Compound; System; Theory; Remark; Overall permeation barrier along the optimal minimum-energy path (MEP) through the glass, referenced to the isolated gas species [eV]; Ea for diffusion (highest transition state on the easiest route through the glass vs. the most stable site) [eV]; Zero-point contribution to the permeation barrier [eV]
densified glassy SiO₂; one H2O molecule, at one cell's bottleneck, in a ring of 6 Si and 6 O atoms, centred 2.13 Å from the nearest atom of the undisturbed glass, closest contact H to O 1.92 Å; r²SCAN+rVV10; "not checked against measurements; the glass is a bond-switching model"; 1.14; 1.54; 0.13